Computed values

In3YN4 (space group Cmmm, orthorhombic) | MACE-MPA-0 (machine-learned potential) | cell volume per atom: 13 Å³ per atom
TaNbS2Se2 (space group P-6m2), on the lattice of TaReS2Se2 | PBE+D3(BJ) | density of states N(E) averaged over approximately EF ± 0.2 eV: 0.850 states/eV per atom
In2GaAlS5O (space group Cm) | PBEsol+D3(BJ) | computed direct band gap: 0.651 eV
MoZrLi2O4 (space group P-6m2, hexagonal), under biaxial strain of -3% in the (0001) plane | MACE-MPA-0 (machine-learned potential) | strain energy: 19.92 meV per atom | half-trace of the in-plane stress tensor (compression negative): -10.07 GPa
ScYN2 (space group C2/m, monoclinic), R-3m ordered phase | LDA (remark: doubtful: it includes the strain energy of another functional's geometry) | E − E(C2/m ordering): -10.15 meV per atom
ordered Sc0.5In0.5N (space group R-3m, rhombohedral), +1.5% strain applied along the [1-100] axis | PBE (remark: doubtful) | conduction-band effective mass: 0.71 m0
ZrGeSi2O8 (space group C2, monoclinic) | MACE-MPA-0+D3(BJ) (machine-learned potential) | Hill shear modulus: 17.07 GPa | aggregate Young's modulus Y (VRH): 34.73 GPa | isotropic Poisson ratio (VRH): 0.017 | polycrystalline longitudinal sound velocity: 3.327 km s⁻¹ | transverse sound velocity vt of the polycrystalline aggregate: 2.332 km s⁻¹ | Debye temperature (elastic): 303.4 K
In2Cu3ScO6 (space group C2/m, monoclinic), under biaxial strain of +0.8% in the (001) plane | PET-OMat-S (machine-learned potential) | strain energy: 0.976 meV per atom | half-trace of the in-plane stress tensor (compression negative): 1.390 GPa
α-Ta5Si3 (space group I4/mcm), +1% biaxial strain in the (110) plane | r2SCAN | out-of-plane strain normal to (110): -0.684 %
NaInO (space group P4/mmm, tetragonal), under biaxial strain of +2% in the (001) plane | PET-OMAD-S (machine-learned potential) | cell volume per atom: 17 Å³ per atom
Al2TiScO6 (space group I-42m, tetragonal), under 5 GPa | LDA | cell length a: 4.969 angstrom | unit-cell parameter c: 7.099 angstrom | crystal density: 4.600 g/cm³ | mean nearest-neighbour (NN) spacing: 1.876 angstrom | average nearest-neighbor distance at the 8-coordinate Ti site: 2.285 angstrom
NiCo4Cu5 (space group P4/mmm, tetragonal) | PBE | density of states N(E) averaged over approximately EF ± 0.2 eV: 0.937 states/eV per atom | near-EF spin polarization: -69.79 % | maximum spin magnetic moment on a single atom: 1.474 μ_B